DFT (r2SCAN) predicts that Nb2GaAl intermetallic (P21/m) has a volume of 16.6 A^3/atom.
DFT (r2SCAN) gives Pt4Ag intermetallic (I4/mmm) an ε′(633 nm) of -18 and an Im(ε) at 633 nm of 22.
r²SCAN shifted to the HSE06 gap gives LiTl2US4 (lithium thallium uranium sulfide) (P2/m) a n∞ of 2.71, an ε∞ of 7.35, a n at 589 nm of 3.06, a static electronic birefringence of 0.346, an optical birefringence at 589 nm of 0.540 and a photon energy at which the direct absorption coefficient reaches 1 μm⁻¹ of 2.14 eV.
DFT (r2SCAN) predicts that ZrTa4S8 (P63/mmc) has an interband part of Im ε(ω) at a photon energy of 3 eV of 8.5 and an interband part of Im ε(ω) at a photon energy of 5 eV of 8.6.
DFT (r2SCAN) predicts that Tl2ZrW3O12 (thallium zirconium tungsten oxide) (C2) has an E(VB) − E(VB−1) of 0.02 eV.
DFT (r2SCAN) predicts that NiInSe2 (nickel indium selenide) (Cc) has a formation enthalpy of -0.44 eV per atom.
DFT (r2SCAN) predicts that Np2Be4AlSi3 (P-4m2) has a n(Si 3p) per atom summed over filled states of 2.6 and a mean energy of the filled silicon 3p states measured from the Fermi level of -3.83 eV.
DFT (r2SCAN) gives MgPd2Bi intermetallic (P4/mmm) an interband part of Im ε(ω) at a photon energy of 3 eV of 11 and an interband part of Im ε(ω) at a photon energy of 5 eV of 6.6.
DFT (r2SCAN) gives Ba2Sn8Bi (P-1) an elastic tensor component C44 of 17.7 GPa, an elastic tensor component C55 of 24.6 GPa, an elastic tensor component C66 of 19.6 GPa, an elastic tensor component C14 of 4.9 GPa, an elastic tensor component C15 of -5.3 GPa and an elastic tensor component C16 of 3.7 GPa.
DFT (r2SCAN) predicts that CaPd4In6 intermetallic (I-42m) has a formation enthalpy of -0.57 eV per atom.
r²SCAN+rVV10 predicts that PuICl (P3m1) has an average Bader volume per Pu atom of 23.8 Å^3, an average Bader volume per I atom of 43.5 Å^3 and an average Bader volume per Cl atom of 31.1 Å^3.
DFT (r2SCAN) predicts that NaPt2Ga2 intermetallic (P4/mbm) has a width of the hyperbolic region of 0.00 eV and an average interband ε₂ between 800 and 2500 nm of 26.
DFT (r2SCAN) gives Ir2In2Ga intermetallic (Immm) a formation enthalpy of -0.37 eV per atom.
r²SCAN+U shifted to the HSE06 gap predicts that schneiderhöhnite (Fe4As5O13) has an index of refraction at 589 nm along a principal axis tilted 26° from a of 2.20, a refractive index (589 nm, 36° from c) of 2.24 and a refractive index at 589 nm for light polarized at 50° to b of 2.27.
DFT (r2SCAN) predicts that LaCrO4Cl (C2/m) has a formation enthalpy of -2.57 eV per atom.
r²SCAN+rVV10 predicts that C9H4Cl6O4 (P21) has a n(C 2p) per atom summed over filled states of 2.3, a normalized first moment of the occupied C 2p projected density of states about the VBM of -5.77 eV, a n(H 1s) per atom summed over filled states of 0.5, a normalized first moment of the occupied H 1s projected density of states about the VBM of -6.77 eV, a n(O 2p) per atom summed over filled states of 4.6 and a normalized first moment of the occupied O 2p projected density of states about the VBM of -4.57 eV.
hybrid DFT (HSE06) predicts that SrCaMnO4 (strontium calcium manganese oxide) (I4mm) has a calculated Eg^dir of 2.45 eV.
r²SCAN+U gives SrMgCo2F8 (strontium magnesium cobalt fluoride) (P2/m) a mean Co spin magnetic moment including the spin polarization it induces of 3 μB.
DFT (r2SCAN) gives LaZnAs2 (lanthanum zinc arsenide) (P4/nmm) a n(La 5d) per atom summed over filled states of 2.2, a n(La 4f) per atom summed over filled states of 0.2, a mean energy of the filled lanthanum 4f states measured from the Fermi level of -2.32 eV, a n(Zn 3d) per atom summed over filled states of 10, a mean energy of the filled zinc 3d states measured from the Fermi level of -8.91 eV and a n(As 4s) per atom summed over filled states of 1.6.
DFT (r2SCAN) gives ScZrAl4 intermetallic (F-43m) a bare intraband plasma frequency ħω_p of 2.82 eV, a position of the lowest plasmon resonance of 15.78 eV, a percentage of solar radiation absorbed by an opaque slab of 41 %, a daylight transmittance of a 10 nm film of 14 % and an average interband ε₂ between 800 and 2500 nm of 32.
DFT (r2SCAN) predicts that La3Zn2Al (P4/mmm) (remark: metallic, and in good metals electrons carry most of the heat) has a bulk modulus divided by modulus of rigidity of 1.88, a longitudinal sound velocity of 3.73 km/s, a transverse wave speed cT of 2.08 km/s, a mean sound velocity vm of 2.32 km/s, a Debye temperature (ΘD) of 230 K and a theoretical minimum κL of 0.49 W/mK.
DFT (r2SCAN) predicts that Sc2RhIrAl4 intermetallic (Amm2) has a width of the hyperbolic region of 0.00 eV and an average interband ε₂ between 800 and 2500 nm of 34.
DFT (r2SCAN) predicts that Y3PdGa3Si2 (yttrium palladium gallium silicide) (P-62m) has a formation enthalpy of -0.80 eV per atom.
hybrid DFT (HSE06) predicts that TlPuH2Br8 (P-1) has a calculated Eg^dir of 1.08 eV.